According to rev-vdW-DF2, the band of the skeletal bend at CH bonded to two C (mixed with the skeletal bend at C bonded to two C and Si; the 3rd highest in wavenumber of 3 such; one mode per cell) at the reacting site after the step O-H* + SiPh(OMe)3 → O-SiPh(OMe)2* + MeOH on amorphous SiO2 with 4.1 OH per nm² (1.5 nm² cell) (remark: not checked against measurements; one small patch, and a learned potential made the glass; the product may have lower forms) has an IR intensity per cell with the field normal to the surface of 0.4 km/mol. At the HSE06 ΔSCF on r²SCAN geometries level, Sb on Si's site in β-Si3N4 (P63/m) (charge +1, atom: N with 2 Si at 1.73 to 1.74 Å and 1 Sb at 1.93 Å, 1.9 Å from the defect) (remark: such values missed their lab check) shows a N 1s core-level shift relative to the same site in the perfect crystal of 0.96 eV and a N 1s core-level shift with respect to the site-averaged pristine bulk value of 1.07 eV. At the binary-encounter-Bethe (BEB) theory on Hartree-Fock orbitals with an ωB97M-V threshold level, gaseous TaFCl4 (name: tetrachlorofluorotantalum) (remark: not checked against measurements; Hartree-Fock's electronic state may differ from DFT's) shows a total ionization cross section at an incident electron energy of 100 eV of 15.5 Å², a total ionization cross section at an incident electron energy of 200 eV of 12.5 Å², a total ionization cross section at an incident electron energy of 500 eV of 7.39 Å² and a total ionization cross section at an incident electron energy of 1000 eV of 4.50 Å². At the r²SCAN ΔSCF level, an O atom (of a hydroxyl; neighbours Zn at 2.08 Å (which has 4 O), Zn at 2.13 Å (4 O), In at 2.17 Å (5 O); H at 0.971 Å; 0.97 Å from the defect) at interstitial H (charge -1; as a hydroxyl; nearest metals Zn at 2.5 Å, In at 2.6 Å, Zn at 2.6 Å, In at 3.0 Å and Zn at 3.0 Å) in reduced-density amorphous InGaZnO₄ (ρ = 4.75 g cm⁻³) (remark: a learned potential made the glass; it may ionize in a larger cell; metals trap two of the electrons, and in HSE06 such forms are almost never as stable as charge +1; without the cell's charged background, about 0.2 eV higher per unit of positive charge) shows an EB(O 1s) − ⟨EB(O 1s, defect-free film)⟩ of 1.67 eV. At the ωB97X-D3(BJ) level, the product complex of the gas-phase ligand exchange Sc(MeCp)3 + AlH3 → ScH(MeCp)2 + AlH2(MeCp) (spin-zero state) shows a S − ΣS(free reactants) at 298 K, 1 bar of -147.9 J/(mol K), a length of the additional Sc-Al bond between the two reactants of 2.84 Å, a Sc-Al Mayer bond order (extra bond between the reactants) of 0.34, a length of the additional Sc-H bond between the two reactants of 1.98 Å, a Sc-H Mayer bond order (extra bond between the reactants) of 0.40 and a q_Hirshfeld (first reactant fragment) of 0.12 e. At the DFT-r2SCAN level, a Ga atom (bonded to 5 O; 3.50 Å from the defect) (the lower in shift of 2 such) at an O vacancy (charge 0; the missing O was bonded to 1 In and 2 Ga; nearest metals Ga at 1.5 Å, Ga at 1.5 Å, In at 2.3 Å, Ga at 2.7 Å and Ga at 3.5 Å) in amorphous oxide with a metal composition of In:Ga:Zn = 2:3:1 (remark: not checked against measurements; a learned potential made the glass; with the core hole its sign may differ) shows an initial-state gallium 1s core-electron binding energy minus its mean value in the film without defects of -0.16 eV and a Ga 1s binding energy shift without final-state effects, relative to the same atom in the absence of the defect of 0.37 eV. At the DFT-r2SCAN level, the complex formed by a substitutional Si impurity at the In site and a substitutional N impurity at the O site (Si_In–N_O) in c-In₂O₃ (charge 0, C1 symmetry, further mode above the host's phonon bands: the only one, largest on an O with 3 In as neighbours) (remark: the structure may be metastable in r2SCAN) shows a harmonic vibrational frequency of 690 cm^-1. According to r²SCAN+rVV10, an m-ZrO₂ (1̄11) slab in vacuum (P21/c, 3 cation layers) (O → 2 F substitution, 4 per 44 Å² on each side) (remark: not checked against measurements) has a mean bond distance from surface O to its 3 nearest-neighbor cations of 2.07 Å, an avg. Bader charge of surface O (CN = 3) of -1.26 e, a mean bond distance from surface O to its 4 nearest-neighbor cations of 2.20 Å and an avg. Bader charge of surface O (CN = 4) of -1.32 e.